Simulation summary

- H-passivated 4H-SiC(0001), one H per surface Si, after H→Cl exchange of 9.2 atoms per nm², removal of one surface atom as CCl4(g), 0.98 nm^2 surface supercell: RPBE//r²SCAN+rVV10 (remark: not checked against measurements; a rebuilt layer, which a real surface needn't reach; an upper bound; on the hexagonally stacked one of this polytype's two terraces) removal energy (at the easiest site found, with any ligands taken from the surface) 9.46 eV
- capacitor at V = 0 (film: wurtzite Al0.67Sc0.33N (0001), both electrodes: TiN (111) with Ti termination), 8 cation planes thick, ordered alloy with zigzag chains of the rarer cation, rock-salt TiN strained to fit the film, single domain, with Ga in place of all the outermost cations at its top interface, polarized toward the top interface: RPBE on r²SCAN+rVV10 geometries (remark: not checked against measurements; the electrode is strained by up to 5.6%; an interface reacted) out-of-plane electric field in the film (negative if it opposes the polarization) 0.5 MV/cm
- hexagonal La2O3(0001) surface, bare, etch step COF2(g) → COF (on 1 La and 1 O) + F (on 3 La), with the surface's La-O formed (COF2 breaking its C-F bond), supercell cross-section 1.20 nm²: r²SCAN+rVV10 (remark: the saddle covers only a later part of the step) change in the cell's outward dipole (at the transition state, from the surface before the step) -0.67 e Å
- fluorinated monoclinic HfO2(-111) at a coverage of 18.3 F nm⁻², one impact of a neutral 25 eV Ne atom, normal incidence, impact parameters 1.14 Å to F (1.0 Å above the surface) and 1.30 Å to Hf (0.5 Å below), slab at 0 K, depth measured from the topmost host atom, positive inward: r²SCAN molecular dynamics (remark: one trajectory, not a mean) kinetic energy of the slab (at 31.8 fs) 6.94 eV, kinetic energy of the slab (at 65.4 fs) 8.04 eV, kinetic energy of the slab (at 107.3 fs) 8.84 eV, kinetic energy of the slab (at 149 fs) 8.57 eV, kinetic energy of the slab (at 223.6 fs) 7.74 eV
- Si, S_Si–S_Si center, total spin moment of 1 μB in the +1 charge state and 0 μB in the 0 charge state: DFT-r2SCAN (remark: depends on the cell's size; from an extrapolated curve; such barriers missed their lab check, and real ones can be far lower) classical capture barrier from the configuration-coordinate curves (electron capture at charge +1) 0.24 eV
- pristine AlN(10-10), ordered monolayer of the thiol C11H25NS (R-SH → RS* + H*, R = 11-aminoundecyl, H* on a surface anion), surface density 4.32 molecules per nm², 2 in each cell: BEEF-vdW on rev-vdW-DF2 geometries (remark: not checked against measurements) reaction energy per molecule (from the uncoated surface and the gas, negative if favourable) -3.52 eV
- a-SiC:H (42 at.% H, Si40C44H60), reaction Si-CH3 + HBr → Si-Br + CH4 of one molecule with one Si-CH3 bond, one Si–C bond (1.88 Å, chosen for a low saddle-point energy), Si under attack 4-fold coordinated by C, leaving C shared by 3 H and 1 Si at 106°, 108° and 120° to the bond: r²SCAN+rVV10 (remark: the glass is a bond-switching model) zero-point correction to the energy of the molecule beside the bond before it reacts (relative to the free gas and the empty glass) 0.08 eV, zero-point correction to the transition-state energy (relative to the free gas and the empty glass) 0.02 eV, zero-point correction to the reaction energy (from the free gas and the empty glass, with the by-product removed to the gas) 0.07 eV
- a Ga vacancy near the interface of SiO2 on GaN(1-100), 0.6 Å into the GaN from interface 2, at a site bonded to 3 N + 1 O: DFT-HSE06 (remark: one site in one model; includes a wider rearrangement of the stack; the carrier is trapped on other atoms nearby; not converged with the cell's size; this method missed its lab check) transition level above valence band of GaN (+3/+1) 0.86 eV, transition level below conduction band of GaN (+3/+1) 2.35 eV, transition level above valence band of amorphous SiO2 (+3/+1) 2.13 eV, transition level below conduction band of amorphous SiO2 (+3/+1) 5.34 eV, transition level above valence band of GaN (+1/0) 2.49 eV, transition level below conduction band of GaN (+1/0) 0.72 eV
- Al2O3, struck Al lattice atom, corundum, CN = 6 (O), 190 atoms, 0 K, PKA direction [0.22 -0.47 0.25 1], 41° off a PKA-to-ligand vector, impact parameter b = 0.7 Å to Al 2.6 Å ahead: r²SCAN molecular dynamics farthest excursion of the struck atom (after a recoil of 29.7 eV) 1.44 Å, farthest excursion of the struck atom (after a recoil of 35.7 eV) 1.63 Å, farthest excursion of the struck atom (after a recoil of 39.1 eV) 1.82 Å, farthest excursion of the struck atom (after a recoil of 42.8 eV) 1.94 Å
- V adatom on free-standing O-doped 1H-MoTe2 monolayer (one upper-face Te replaced by O): r²SCAN+rVV10 (remark: this method missed its lab check) binding energy (at its deepest site, against the free atom, positive if bound) 3.69 eV, energy relative to the free atom (at the transition state for passing through) -1.17 eV, energy relative to bulk V (at its deepest site) 1.22 eV, energy relative to bulk V (at the transition state for passing through) 3.74 eV, energy relative to an adatom on the pristine sheet (at its deepest site) -1.84 eV, energy relative to an adatom on the pristine sheet (at the transition state for passing through) 0.68 eV
- OH adsorbed on Ir(111) precovered with 3.1 acac per nm², 1.61 nm² cell, acac: acetylacetonate: rev-vdW-DF2 (remark: the layer rearranges into a lower form than its reference; an adsorbed state may be short-lived; the layer has a lower arrangement that the search missed; the search may have missed a lower arrangement of the layer) net Bader charge on the adsorbate -0.42 e, work function change on adsorption 0.05 eV, highest harmonic wavenumber of the adsorbate 3383 cm-1
- Ti (space group P63/mmc), S trapped at a vacancy, vacancies in equilibrium, under 1 bar each of H2S and H2, if no compound forms: RPBE on rescaled r²SCAN geometries (remark: not checked against measurements; beyond the dilute limit, so only a formal value) log10 of the solubility in S atoms per host atom (100 °C) 5.4, log10 of the solubility in S atoms per host atom (400 °C) 2.2, log10 of the solubility in S atoms per host atom (800 °C) 0.9
- surface step MoO2Cl2* + Si* → MoO2Cl* + SiCl* on the Si-terminated Mo3Si(110) surface carrying 8.9 preadsorbed Si per nm², cell cross-section 1.35 nm^2: harmonic transition-state theory on r²SCAN+rVV10//rev-vdW-DF2 (remark: the same calculation in rev-vdW-DF2 missed its lab check on clean surfaces' barriers; an adsorbed state may be short-lived; the surface itself rearranges; the layer rearranges into a higher form than its reference, and a lower one may exist; a lower path, on which other bonds change too, may exist; may be too fast, as any rise to the separated fragments isn't counted; further bonds break past the saddle) log10 of the forward rate constant in s⁻¹ (200 °C, per site at unit coverages) 3.1, log10 of the forward rate constant in s⁻¹ (300 °C, per site at unit coverages) 4.8, log10 of the forward rate constant in s⁻¹ (400 °C, per site at unit coverages) 5.9
- adsorbate-free Au(111) surface, ordered monolayer of the alkyne C8H6 (R-C≡CH → RCC* + ½ H2, R = phenyl), surface density 4.58 molecules per nm², 2 in each cell: optB88-vdW on rev-vdW-DF2 geometries (remark: not checked against measurements; without the herringbone reconstruction) reaction energy per molecule (from the uncoated surface and the gas, negative if favourable) -0.29 eV
- InAs(110) clean surface, reaction AlMe3 → AlMe2* + Me* (dissociative adsorption), periodic surface cell, 1.57 nm²: rev-vdW-DF2//r²SCAN+rVV10 (remark: r2SCAN+rVV10 missed its lab check on barriers) activation barrier (from the adsorbed state) 0.54 eV, transition-state energy (relative to the separated reactants) -0.45 eV, reverse barrier 0.36 eV
- amorphous In-Zn oxide (In:Zn = 1:5), H atom (neighbours Zn at 1.66 Å (which has 2 O), Zn at 1.69 Å (3 O); nearest O at 2.59 and 2.60 Å) at an O vacancy holding two H (charge 0; as two H on metals; the missing O was bonded to 4 Zn; nearest metals Zn at 1.7 Å, Zn at 2.0 Å, Zn at 2.1 Å, Zn at 2.6 Å and In at 3.1 Å): HSE06 on r²SCAN geometries (remark: such values missed their lab check, which had only other elements; a learned potential made the glass) quadrupole coupling C_Q of ²H 0.047 MHz, field-gradient asymmetry η 0.67
- zircon-type HfSiO4, V_Hf–P_Si center, charge 0, spin 1/2, about C1 symmetry, nucleus: O with 1 Si at 1.63 Å and 2 Hf at 2.11 to 2.26 Å, 2.85 Å from the atom with the most spin: DFT-HSE06 (remark: this charge is never the stable one) principal ¹⁷O hyperfine value (smallest in size) -0.41 MHz, principal ¹⁷O hyperfine value (middle in size) -0.51 MHz, principal ¹⁷O hyperfine value (largest in size) -9.23 MHz, core-polarization part of the isotropic ¹⁷O hyperfine coupling 2.13 MHz
- ZnSe, H_i–Cl_Se center, charge 0, C2v symmetry, local vibrational mode: the 2nd highest of 4, a bend or wag of H across its bonds to Zn and Zn: DFT-r2SCAN share of the mode's kinetic energy (on the defect's H) 0.97, share of the mode's kinetic energy (on the defect's Cl) 0.03, angle of the motion from a ⟨100⟩ direction (for the defect's H) 0 degrees
- As2Se3 (space group C2/m, monoclinic), Sc_As center, at the 4i position with 6 Se nearest neighbours, average bond length 2.68 Å, with elemental reservoirs: r²SCAN+rVV10 with HSE06 band edges (remark: not checked against measurements) formation energy with Fermi level in mid gap -4.59 eV, most stable charge with Fermi level in mid gap 0.00 e
- Gd_Hf–V_O complex at the 180° (100) domain wall in orthorhombic Pca2_1 Hf0.5Zr0.5O2, tetragonal-reversing, in-register wall, planar cation ordering alternating along c, q=+1, defect at (0, 0, 0) and (0.25, -0.25, 0.25) in non-polar parent coordinates, O(3-fold) site, wall area per defect 51 Å², cross-plane O path for wall motion: r²SCAN on r²SCAN+rVV10 geometries (remark: not checked against measurements; the wall slides freely from some places; a well on the path isn't counted; uncorrected for its images' field, which can attract the wall) highest overall climb for the wall to pass the defect (easier direction) 1.485 eV, highest overall climb for the wall to pass the defect (harder direction) 1.512 eV
- N_O near the a-Al2O3/a-InGaZnO4 interface, d_int = 2.7 Å (in a-InGaZnO4, from interface #2): TASK (remark: one site in one model; the defect moves or rebonds away from this site; includes a wider rearrangement of the stack; an unsure charge correction; the same calculation in HSE06 missed its lab check) transition level above valence band of amorphous InGaZnO4 (+4/-1) 1.06 eV
- reaction Ru(cymene)(chd)(g) + 69/4 O2(g) → Ru(s) + 16 CO2(g) + 17/2 H2(g) + 5/2 H2O(g), chd: 1,3-cyclohexadiene, cymene: p-cymene: ωB97M-V with measured sublimation enthalpies (remark: this method missed its lab check) reaction enthalpy at 298 K -71.35 eV
- the reaction Rh(EtCp)(CO)2* → Rh(EtCp)(CO)* + CO* on Rh(111) precovered with 7.6 CO per nm², 1.57 nm² cell: harmonic transition-state theory on optB88-vdW//rev-vdW-DF2 (remark: the same calculation in rev-vdW-DF2 missed its lab check on clean surfaces' barriers; any barrier to entering the layer is left out; may be too fast, as any rise to the separated fragments isn't counted) log10 of the reaction probability per collision from the gas (300 °C, if the layer doesn't block it) 0.0
- Ni(dmap)2 adsorbed on Al-terminated Ni2Al3(10-11), dmap: 1-dimethylamino-2-propoxide: detailed balance with unit sticking on r²SCAN+rVV10//rev-vdW-DF2 (remark: the same calculation in rev-vdW-DF2 missed its lab check on binding energies) log10 of the desorption rate constant in s⁻¹ (200 °C) -38.9, log10 of the desorption rate constant in s⁻¹ (300 °C) -28.9, log10 of the desorption rate constant in s⁻¹ (400 °C) -21.8
- In-Ga-O in the amorphous phase (In:Ga at. ratio 1:5), Ga atom (bonded to 4 O; 2.67 Å from the defect) at an O vacancy holding one H (charge +1; as H on metal; the missing O was bonded to 1 In and 2 Ga; nearest metals Ga at 1.7 Å, In at 2.2 Å, Ga at 2.8 Å, Ga at 3.0 Å and Ga at 3.3 Å): DFT-r2SCAN (remark: such values missed their lab check; a learned potential made the glass; includes a lasting rearrangement of the glass) quadrupole coupling C_Q of ⁷¹Ga 13.8 MHz, field-gradient asymmetry η 0.48
- Hf0.5Zr0.5O2 (orthorhombic, (100) orientation) on SiO2 (amorphous), O atom (bonded to 1 Si at 1.61 Å and 1 Zr at 2.04 Å with an angle of 104°; 4.4 Å from the defect's centre; 0.3 Å into the amorphous SiO2 from the interface) at an O vacancy with 2 Al in place of Zr and Hf beside it (charge -2; 0.8 Å into the orthorhombic Hf0.5Zr0.5O2 from the interface) in a stack: DFT-HSE06 (remark: one small model of the interface; the alloy is an ordered stand-in; includes a wider rearrangement of the stack; atoms move off their sites) intrinsic-atomic-orbital (IAO) charge of O (ground state) -0.85 e
- H2 adsorbed on Si-terminated C54-TiSi2(111) precovered with 10.3 Cl per nm², 1.36 nm² cell: rev-vdW-DF2 (remark: this method missed its lab check on clean surfaces; the surface itself rearranges; the layer rearranges into a lower form than its reference; an adsorbed state may be short-lived; the layer has a lower arrangement that the search missed; may include a further rebuilding of the surface) adsorption energy (negative if bound) -0.09 eV, change in adsorption energy from the clean surface (positive if weaker) -0.03 eV
- AlV2C (space group P63/mmc, hexagonal), lithium interstitial migration: PBEsol on r²SCAN geometries (remark: not checked against measurements; a structure wasn't relaxed in its final electronic state) migration barrier (within the (001) plane) 0.71 eV, upper bound on the migration barrier (in all three dimensions) 4.17 eV, solution energy at the highest saddle (against bulk Li) 3.37 eV
- substitutional Ru on the Al sublattice at the NiAl(110)/bcc Ta(110) coincidence interface, solute coverage 1 atom per 0.70 nm², 2:3 coincidence cell, 0° rotation, Ta strained 0.1% and 0.1%: RPBE (remark: not checked against measurements; an idealized interface, with no sites tried inside the Ta) segregation energy from a substitutional site in bulk NiAl (negative if bound) (most stable site) -1.00 eV
- α-cristobalite SiO2(101) with a single-silanol density of 4.9 nm⁻², band of the umbrella of CH3 bonded to Si (3 modes per cell) at the reacting site before the step O-SiMe3* + MoO2Cl2 → O-MoO2Cl* + SiMe3Cl (earlier: SiMe3(NMe2) binds at O-H and loses NMe2 as HNMe2), supercell cross-section 1.6 nm²: DFT-PBEsol (remark: not checked against measurements; rough, from few k-points) infrared intensity (per cell, summed over both in-plane directions) 99 km/mol
- F diffusion along the coincidence interface of Rh(111) with Al-terminated α-Al2O3(0001), matched at 3:1 surface cells, rotated by 30°, Al2O3 strained by -2.2% and -2.2%: DFT-PBEsol (remark: the same calculation in r2SCAN missed its lab check; an idealized interface; the cell's two interfaces act on each other across the thin layer) activation energy including any defect formation (along [-101]) 2.17 eV, activation energy including any defect formation (along [1-21]) 2.17 eV
- tungstenite (WS2) (space group P63/mmc, hexagonal), V_W–C_S center, 2H polytype, at the measured lattice, charge 0, C1 symmetry, local vibrational mode: the 2nd highest of 6, mainly a stretch of S-C: DFT-PBEsol harmonic wavenumber 739 cm-1